r2SCAN+rVV10 run on Dy3Ag6Sn5 (space group Immm) finished: density = 9.36 g/cm³, energy above competing phases = 38 meV/atom, states at Fermi level = 0.24 per eV per atom